Computed values

amorphous Si3N4 with 4.3 NH2 and 4.3 NH per nm², MoCl5 adsorbed on a full inhibitor layer of methanesulfonic acid (bound by MeSO3H + NH2* → CH3SO3* + NH3; 3.4 per nm²), 1.16 nm² cell by HSE06-D3(BJ)//r²SCAN+rVV10 (remark: not checked against measurements; one patch of a glass that a learned potential made; the slab has a lower form) -> molecular adsorption energy (negative if bound) -0.89 eV
amorphous InGaZnO4 of low density (5.24 g/cm³), Zn atom (bonded to 4 O at 1.93 to 2.04 Å), defect-free, quenched sample 4 by HSE06 on r²SCAN geometries (remark: such values missed their lab check; a learned potential made the glass) -> quadrupole coupling C_Q of ⁶⁷Zn 17.7 MHz
CuAl2 (I4/mcm), free-standing 1.72 nm diameter [001] nanowire, 78 atoms per repeat, as Al52Cu26 by PBEsol on rescaled r²SCAN geometries (remark: not checked against measurements) -> excess energy over the bulk crystal (0 K) 0.311 eV/atom, excess energy per nominal surface area (0 K) 1.49 J/m²
aqueous [TiO(CHO2)(OH)(H2O)3], octahedral, singlet, ligand bound by 1 carboxyl O; ligand, in any protonation state: formate by ωB97M-V/SMD//B3LYP-D4 with 12 explicit outer waters -> total intrinsic atomic orbital charge on the outer waters 0.11 e
monoclinic ZrO2 (P21/c), C on O's site next to C on O's site, charge +2, on the O site with 3 Zr at 2.05 to 2.16 Å, atom: C with 1 C at 1.25 Å and 3 Zr at 2.36 to 2.75 Å, part of the defect by PBEsol ΔSCF on r²SCAN geometries (remark: such values missed their lab check; less sure, as charge may have moved towards the hole) -> core-level C 1s binding-energy shift (relative to interstitial C at charge +4) -7.34 eV
zinc blende GaN with Ca on 33.3% of the cation sites and Ta on 16.7% of the cation sites, stress-free, one quasi-random Ga24Ca16Ta8N48 cell by r²SCAN+rVV10 -> volume per cation site 27.56 Å³
one Mo atom on free-standing monolayer 1H-MoS2 with Nb in place of one Mo by HSE06+rVV10 on r²SCAN+rVV10 geometries (remark: the same calculation in r2SCAN+rVV10 missed its lab check) -> energy relative to the free atom (at the transition state for passing through) -0.06 eV, energy relative to an adatom on the pristine sheet (at the transition state for passing through) 1.15 eV
CH3CHC adsorbed on Si-terminated ZrSi2(021) (axes c < a < b) by RPBE//rev-vdW-DF2 (remark: the same calculation in rev-vdW-DF2 missed its lab check) -> formation energy (against CH4(g) and H2(g)) 3.60 eV